{"formula": "P diffusion along the coincidence interface of Mo(001) with TiN(001)", "case": "matched at 8:9 surface cells, rotated by 45°, TiN strained by -0.7% and -0.7%", "xc": "r2SCAN", "remark": "this method missed its lab check; an idealized interface", "segregation energy from the Mo lattice interior, most stable bulk site as reference (negative = stable segregation) [eV]": -2.61}